Computed values

* PtZnGe [F-43m]: anisotropic Eliashberg theory in r2SCAN r2SCAN superconducting critical temperature from the anisotropic Eliashberg equations 4.5 K
* Li2O2 [P-62m, No. 189], gap: G0W0: G₀W₀@r2SCAN computed Eg^dir (G0W0, no excitonic effects) 7.16 eV
* Sc2TiO5 [Cmcm]: r2SCAN heat of formation -3.66 eV/atom
* NaAlSiO4 [I-4]: PBEsol heat of formation -2.77 eV/atom; vs lab value: NaAlSiO4 (nepheline, P63): formation enthalpy -2092.8 kJ/mol, or -3.0986 eV/atom (298 K)
* O6Rh2U [P4_2/mnm, No. 136]: HSE06 computed band gap 2.06 eV
* H3RuY [Cmcm, No. 63]: r2SCAN with the coupling to phonons γ (r2SCAN) 5.75 mJ/(mol K²)
* AsPtSc [F-43m, No. 216]: r2SCAN mass per unit volume 9.21 g cm⁻³, energy relative to the most stable decomposition products 303 meV atom⁻¹, cohesive energy 5.16 eV/atom, density of states at the Fermi level 0.03 per eV per atom
* W2Os5BeB2 [P4/mbm]: r2SCAN magnetic moment 0.00 μB per atom
* NaPdSb [F-43m, No. 216]: r2SCAN, for the best-conducting or the mean polarisation (remark: above a zero of ε1 at 3.03 eV that is too damped to count) ħω_p of the lowest plasmon (most conductive polarisation or polarisation average) 12.50 eV
* Ga2HN2Sr3 [I4/mmm, No. 139]: r2SCAN mass per unit volume 4.76 g cm⁻³, energy relative to the most stable decomposition products 94 meV atom⁻¹, cohesive energy 3.52 eV/atom, density of states at the Fermi level 0.21 per eV per atom
* NbPbSe2 [P-6m2, No. 187]: linear response in PBEsol electron-phonon coupling constant λ 0.60
* Li2SnY [Fm-3m, No. 225]: r2SCAN 300 K resistivity of 8-nm-wide square nanowires calculated with the r²SCAN functional 49.8 μΩ cm
* Pd3Se2Tl2 [R-3m, No. 166]: r2SCAN computed band gap 0.00 eV
* H2O2 [P4_12_12, No. 92]: r2SCAN+D4 mass per unit volume 1.90 g cm⁻³, energy relative to the most stable decomposition products 264 meV atom⁻¹; vs lab value: density 1.6436 g/cm³ (solid, 267 K)
* chalcopyrite As2CdGe: r2SCAN+D4 magnetic moment 0.00 μB per atom
* BaPtH6 [R-3m], temperature: 600, doping: 21: a relaxation time of 10 fs in r2SCAN with spin-orbit coupling n-type PF_max (600 K, τ = 10 fs) 55.8 μW/(cm K²), peak thermoelectric power factor (PF) for holes at 600 K with a constant relaxation time of 10 fs 33.5 μW/(cm K²)
* KHgI [P4/nmm]: HSE06 magnetic moment 0.00 μB per atom
* LaO4Rb5 [Pmmn, No. 59]: r2SCAN computed band gap 1.86 eV
* Ba3O9Sb2Y [Immm, No. 71], gap: G0W0, wavelength: 285, thickness: 500: r2SCAN with independent particles and G0W0's gap spread of the absorption onset energy E_onset between polarisations 0.59 eV, α at λ = 285 nm 17.99 per μm, IPA optical dielectric constant 4.08, Abbe number 24.0
* Ga26N25Na8 [P3m1, No. 156]: r2SCAN volume per atom 13.8 Å³ per atom
* BaPd2Sb2 [P4/nmm]: r2SCAN mass per unit volume 8.03 g cm⁻³, energy relative to the most stable decomposition products -32 meV atom⁻¹, cohesive energy 3.93 eV/atom, density of states at the Fermi level 0.51 per eV per atom
* Ca2Pb [P6_3/mmc, No. 194]: r2SCAN with spin-orbit coupling signed inversion gap at the r2SCAN level (positive if normal, negative if inverted) -1.38 eV
* H2Pa [I4/mmm, No. 139]: r2SCAN computed band gap 0.00 eV
* AlCuNa2P2 [Ibam, No. 72]: HSE06 computed band gap 1.97 eV